Calculated properties

We ran PET-OMat-S (machine-learned potential) on a neutral Mn-on-Co antisite (next to 2 Co, 4 Mn and 6 Ni) in Mn<sub>3</sub>Co<sub>4</sub>Ni<sub>5</sub> (space group Amm2) (24-atom supercell, referenced to the pure elements) and found that its formation enthalpy is 0.19 eV.
When Ga substituting for Al (15-fold site) in Fe<sub>3</sub>Al<sub>2</sub>Si<sub>3</sub> (space group P-1) (substituted fraction x = 1/8) is calculated with DFT (LDA) (remark: doubtful: it includes the strain energy of another functional's geometry), the substitution energy E<sub>sub</sub> is 0.42 eV.
We ran GAM on Ag<sub>7</sub>InSn<sub>2</sub> (space group C2/m) and found that its volume is 20.7 Å^3/atom.
When a neutral Cl-on-N antisite in MnN<sub>2</sub>Cl<sub>2</sub> (space group C2/m) (supercell size: 35 atoms) is calculated with DFT (LDA) (remark: not the ground state), the total magnetic moment per cell is 37 μB and the highest spin moment of any atom is 4.521 μB.
We ran HSE06@PBE on an isolated sheet of Sn<sub>2</sub>PtS<sub>6</sub> (space group C2/m) (2L) and found that its VBM depth below vacuum is 6.90 eV.
When In substituting for Si in chalcopyrite ZnSiP2 (space group I-42d) (1 in 8) is calculated with DFT-r2SCAN, the cell parameter a is 5.384 Å, the lattice constant c is 10.67 Å, the average distance from the dopant site to its 4 nearest neighbors is 2.495 Å and the atomic volume change ΔΩ/Ω<sub>0</sub> is 2.194 %.
We ran SOGGA on a neutral Cu vacancy (next to 4 Ag and 8 Cu) in AgCu3 (space group P4/mmm) (32-atom cell, Cu-rich) and found that its formation enthalpy is 1.10 eV.
We ran DFT (LDA) on ZrTi<sub>5</sub>C<sub>6</sub> (space group C2/m) (remark: doubtful: it includes the strain energy of another functional's geometry) and found that its formation energy from the elements is -0.88 eV atom⁻¹.
When La<sub>2</sub>YIn<sub>3</sub>Se<sub>6</sub> (space group C2/m) is calculated with DFT-r2SCAN, the theoretical density is 5.325 g/cm3, the average nearest-neighbor distance is 3.009 Å, the cell parameter a is 7.461 Å, the unit-cell edge length b is 12.91 Å, the lattice constant c is 8.065 Å and the conventional unit cell angle β is 107.9 °.
We ran DFT-HSE06 on the (101) surface of Ti3ZnAl2 (space group P4/mmm) (10.8 Å film) and found that its work function is 3.86 eV.
When TiTaC<sub>2</sub> (space group P-3m1) is calculated with DFT-PBEsol, the formation energy from the elements is -0.81 eV atom⁻¹.
When TaNbSn(100) (space group I4mm) (5.3 Å thick layer) is calculated with DFT (LDA) (remark: doubtful: it includes the strain energy of another functional's geometry), the surface formation energy is 2.43 J/m2.
We ran BEEF-vdW on Ca3Zn2Cd2 (space group Immm) and found that its density of states within about 0.4 eV of the Fermi energy is 0.693 states/eV per atom and its energy of mixing ΔE<sub>mix</sub> (reference states: Ca<sub>3</sub>Zn<sub>4</sub> and Ca<sub>3</sub>Cd<sub>4</sub>, both in space group Immm) is 0.916 meV per atom.
When ordered Mg<sub>0.5</sub>Cd<sub>0.5</sub>Zr<sub>3</sub> (space group Cmmm) is calculated with DFT-r2SCAN, the mean separation ⟨d⟩ between cadmium and its 12 closest neighbors is 3.159 Å.
When Hg substituting for Ga in Y<sub>2</sub>CuGa (space group P4/mmm) (substituted fraction x = 1/8) is calculated with optB88-vdW, the density of states within about 0.4 eV of the Fermi energy is 0.775 states/eV per atom.
When I substituting for Te in CuAlSTe (space group Cc) (substituted fraction x = 1/10) is calculated with DFT-r2SCAN, the cell parameter a is 8.004 Å, the unit-cell edge length b is 8.014 Å, the lattice constant c is 6.848 Å, the average distance from the dopant site to its 4 nearest neighbors is 2.858 Å and the atomic volume change ΔΩ/Ω<sub>0</sub> is 0.542 %.